Compound & Space group & Method & Result \\
\hline
Al2 As3 Ga2 Sb1 & R3m & PET-OMAD-S (machine-learned potential) & elastic constant C44 29.77 GPa; Poisson's ratio (Hill average) 0.259; Vickers hardness (empirical estimate) 5.122 GPa; longitudinal speed of sound in a polycrystal 4.740 km/s; transverse speed of sound in a polycrystal 2.705 km/s; elastic Debye temperature 309.5 K \\
Ba1 Ir2 Ni1 & R3̄m & MACE-MPA-0 (machine-learned potential) & elastic constant C44 9.05 GPa; Poisson's ratio (Hill average) 0.339 \\
C1 Si1 Ti2 & R3m & PET-OMat-S (machine-learned potential) & elastic constant C44 111.0 GPa; Poisson's ratio (Hill average) 0.233; longitudinal speed of sound in a polycrystal 8.374 km/s; transverse speed of sound in a polycrystal 4.944 km/s; elastic Debye temperature 693.5 K \\
Na1 Rb1 Si2 Tl2 & P4mm & PET-OMat-S (machine-learned potential) & elastic constant C44 6.55 GPa; Poisson's ratio (Hill average) 0.303; longitudinal speed of sound in a polycrystal 2.246 km/s; transverse speed of sound in a polycrystal 1.194 km/s; elastic Debye temperature 126.2 K \\